BeHg₂Te₃ in Cmc2₁
functional: Boltzmann equation in the hybrid HSE06
coherence (tunnelling) conductivity normalised to total κ_L at room temperature (HSE06 + BTE): 5.80 %
average phonon linewidth-to-frequency ratio at room temperature from the Boltzmann transport equation with HSE06: 3.35 %
average lattice thermal conductivity at room temperature from the Boltzmann transport equation (HSE06): 1.26 W m⁻¹ K⁻¹

In₂Bi₅O₁₂ in C2/m
functional: r²SCAN, with independent particles
365 nm k value of the film: 0.39
real part of the film's complex refractive index at 365 nm: 2.47

GaSiO₃ in P-31m, temperature: 300, mass of: Ga, mass: 27.0
functional: Boltzmann equation in r²SCAN, with Ga's mass set to 27
coherence fraction κ_C/(κ_P + κ_C) at room temperature from r2SCAN BTE calculations with one element's mass modified: 0.93 %
r2SCAN BTE 4ph share of heat-carrying phonon scattering at room temperature with mass substitution on one element: 2.1 %
κ-weighted median phonon MFP at room temperature with mass substitution on one element (Boltzmann transport, r2SCAN meta-GGA): 207.3 nm
lattice thermal conductivity along the a axis at room temperature from the Boltzmann transport equation in r2SCAN with the atomic mass of one element changed: 79.64 W m⁻¹ K⁻¹
b-axis lattice thermal conductivity at room temperature (BTE, r2SCAN) with the atomic mass of one element changed: 79.64 W m⁻¹ K⁻¹
κ_L along c at room temperature (r2SCAN BTE, mass of one atomic species changed): 34.52 W m⁻¹ K⁻¹

Pt₃Ge in I4/mcm
functional: r²SCAN
calculated electronic band gap: 0.00 eV